Within PBE, the (010) surface of Ba6SiGeI4 in Fdd2 (10.7 Å film) is found to have an IP of 2.63 eV. A (100)-oriented surface of HfTiO₄ (hafnium titanium oxide) in No. 12 (10.0 Å film) was studied in r2SCAN, where its IP equals 6.26 eV. A (11-20)-oriented surface of In₂Ga₃PAs₄ in No. 160 (6.1 Å film) was studied in PBEsol, where its IP equals 5.05 eV. Within r2SCAN, a (100)-oriented surface of GeZrO₄ in No. 65 (9.8 Å film) is found to have an IP of 7.89 eV. A (10-11)-oriented surface of Li₂HfN₂ (lithium hafnium nitride) in No. 164 (7.5 Å film) was studied in PBE, where its IP equals 3.32 eV. Within r2SCAN+rVV10, an atomically thin sheet of Bi₂Sb₂SeSTe₄ is found to have an IP of 5.30 eV. Within LDA, an atomically thin sheet of 4H-SnS₂ in No. 186 (1 layer) is found to have an IP of 7.18 eV. Experimentally, SnS2 (P-3m1) has an ionisation energy of 6.44 eV (single crystal, 300 K, slight surface contamination, possible band bending, XPS). A (110)-oriented surface of LiAsSe₂ in No. 12 (5.4 Å film) was studied in PBEsol, where its IP equals 5.16 eV. Within HSE06@PBE, a sheet of In2NCl in Pmn21 (2 layers) is found to have an IP of 6.30 eV. An atomically thin sheet of AgInI₄ (silver indium iodide) in No. 10 (2 layers) was studied in HSE06, where its IP equals 6.27 eV. A (0001)-oriented surface of α-quartz BeF₂ (7.0 Å film) was studied in HSE06@PBE, where its IP equals 11.58 eV. A (11-20)-oriented surface of w-BN in No. 186 (5.1 Å film) was studied in LDA, where its IP equals 6.80 eV. Within PBEsol, a neutral vacant Mo site (Va_Mo) in a sheet of MoS₂ (molybdenum sulfide) (36-atom cell) is found to have an IP of 5.70 eV. A (010)-oriented surface of monoclinic HfO₂ in No. 14 (10.3 Å film) was studied in PBEsol, where its IP equals 3.66 eV. Within HSE06@PBE, a (11-20)-oriented surface of Ge₃Si in No. 160 (12.0 Å film, hydrogen-capped) is found to have an IP of 4.72 eV. An atomically thin sheet of In₂TeSe was studied in HSE03, where its IP equals 5.54 eV. An atomically thin sheet of SnPt₂S₆ (tin platinum sulfide) in No. 162 (1 layer) was studied in HSE06@PBE, where its IP equals 7.04 eV. Within PBE, a (11-20)-oriented surface of CdBeSeTe in No. 156 (8.3 Å film) is found to have an IP of 5.63 eV. Within HSEsol, a (001)-oriented surface of SiGe in No. 51 (22.2 Å film, hydrogen-capped) is found to have an IP of 4.92 eV. Within PBE+D3(BJ), a sheet of Ti2N2ClBr in R3m (1 layer) (remark: doubtful) is found to have an IP of 6.02 eV. A (110)-oriented surface of RbAu intermetallic in No. 221 (17.8 Å film) was studied in RPBE, where its IP equals 3.37 eV. Within RPBE, a (0001)-oriented surface of β-Si₃N₄ (4.4 Å film) is found to have an IP of 5.69 eV. Within LDA, a (001)-oriented surface of KF (potassium fluoride) in No. 225 (10.6 Å film) is found to have an IP of 6.41 eV. Experiment gives KF (Fm-3m) an ionisation energy of 10.44 eV (photoelectric threshold). Within LDA, the (10-10) surface of wurtzite GaAs in P63mc (10.4 Å film) is found to have an IP of 4.96 eV. Measurements on GaAs (F-43m) find an ionisation energy of 5.5 eV (photoemission threshold). A sheet of AlN was studied in HSE06, where its IP equals 6.05 eV. Within PBE0@PBE, the (110) surface of H4NBr in P-43m (11.2 Å film) is found to have an IP of 6.85 eV. Within optB86b-vdW, a (010)-oriented surface of InGa₃N₄ (indium gallium nitride) in No. 8 (4.9 Å film) is found to have an IP of 5.62 eV. Within r2SCAN+D3(BJ)-ATM, a sheet of TiPBr in P3m1 (3 layers) (remark: doubtful) is found to have an IP of 4.57 eV. An atomically thin sheet of 1T-PtSe₂ (2 layers) was studied in r2SCAN, where its IP equals 5.05 eV. The (11-20) surface of InAlN2 in P3m1 (10.0 Å film) was studied in PBEsol, where its IP equals 5.33 eV. Within PBE, a (010)-oriented surface of SnGe₂Te₃ in No. 8 (8.6 Å film) is found to have an IP of 4.71 eV. Within r2SCAN, the (100) surface of SnSi3 in Pmn21 (10.1 Å film, hydrogen-capped) is found to have an IP of 4.76 eV.